Calculated properties

SiC (polytype 3C, space group F-43m, dopant Mg, C-site dopant occupancy 6.25%, concentration 3.0×10²¹ cm⁻³), periodic array of neutral dopants, at the undoped r2SCAN lattice, site symmetry 3m, no spin-orbit coupling
functional: LAK on r2SCAN geometries
remark: not checked against measurements; another form is close in energy, and other methods may prefer it
energy shift of the top of the valence band on doping, with the cores of the host atoms lined up: -0.311 eV
unfolded spectral weight of the valence band maximum: 63 %
Mg character of the VBM: 0.5 %

CdTe (F-43m) with N on 6.25% of the Te sites (9.0×10²⁰ cm⁻³), periodic array of neutral dopants, at the undoped r2SCAN+rVV10 lattice, no spin-orbit coupling
functional: HSE06 on r2SCAN geometries
remark: not checked against measurements
energy shift of the top of the valence band on doping, with the cores of the host atoms lined up: 0.022 eV
unfolded spectral weight of the valence band maximum: 92 %
N character of the VBM: 3.5 %
CBM shift upon doping, with host-core alignment: -0.334 eV
retained spectral weight at the conduction band minimum (CBM): 88 %
N character of the CBM: 4.2 %

crystalline InP (F-43m) containing 6.25 Pb_In impurities per hundred In sites (1.2×10²¹ cm⁻³), periodic array of neutral dopants, at the undoped r2SCAN+rVV10 lattice, no spin-orbit coupling
functional: HSE06 on r2SCAN geometries
remark: not checked against measurements; its carriers are neither clearly free nor bound
energy shift of the top of the valence band on doping, with the cores of the host atoms lined up: -0.012 eV
unfolded spectral weight of the valence band maximum: 99 %
Pb character of the VBM: 1.3 %
exchange splitting of the valence band maximum (minority minus majority spin): 0.054 eV

C-substituted AlSb (F-43m, 1.56% C occupancy on the Al site, 2.7×10²⁰ cm⁻³), periodic array of neutral dopants, at the undoped r2SCAN+rVV10 lattice, no spin-orbit coupling
functional: r²SCAN
remark: not checked against measurements
energy shift of the top of the valence band on doping, with the cores of the host atoms lined up: 0.005 eV
unfolded spectral weight of the valence band maximum: 98 %
C character of the VBM: 0.3 %
CBM shift upon doping, with host-core alignment: -0.007 eV
retained spectral weight at the conduction band minimum (CBM): 89 %
C character of the CBM: 2.8 %

BP (F-43m) with Si on 6.25% of the P sites (2.7×10²¹ cm⁻³), periodic array of neutral dopants, at the undoped r2SCAN lattice, no spin-orbit coupling
functional: LAK on r2SCAN geometries
remark: not checked against measurements
energy shift of the top of the valence band on doping, with the cores of the host atoms lined up: 0.277 eV
unfolded spectral weight of the valence band maximum: 93 %
Si character of the VBM: 5.5 %
CBM shift upon doping, with host-core alignment: 0.136 eV
retained spectral weight at the conduction band minimum (CBM): 99 %
Si character of the CBM: 2.2 %

P63mc phase of ZnO incorporating 2.6×10²¹ Tl atoms per cm³ in place of 6.25% of its Zn atoms, periodic array of neutral dopants, at the undoped r2SCAN lattice, no spin-orbit coupling
functional: r²SCAN
remark: not checked against measurements
energy shift of the top of the valence band on doping, with the cores of the host atoms lined up: 0.016 eV
unfolded spectral weight of the valence band maximum: 88 %
Tl character of the VBM: 0.3 %
CBM shift upon doping, with host-core alignment: -0.675 eV
retained spectral weight at the conduction band minimum (CBM): 80 %
Tl character of the CBM: 20 %

crystalline BP (F-43m) containing 3.12 Be_B impurities per hundred B sites (1.3×10²¹ cm⁻³), periodic array of neutral dopants, at the undoped r2SCAN lattice, no spin-orbit coupling
functional: HSE06 on r2SCAN geometries
remark: not checked against measurements
energy shift of the top of the valence band on doping, with the cores of the host atoms lined up: 0.198 eV
unfolded spectral weight of the valence band maximum: 94 %
Be character of the VBM: 2.9 %
CBM shift upon doping, with host-core alignment: 0.089 eV
retained spectral weight at the conduction band minimum (CBM): 98 %
Be character of the CBM: 0.8 %